DFT results

3R-MoSe2 (space group R3m), +0.75% uniaxial strain along [11-20] by GFN1-xTB (tight binding) → volume 20.3 Å³/atom
CH4 (space group C2/c), at 6 GPa by r²SCAN+D3(BJ) → volume 5.9 Å³/atom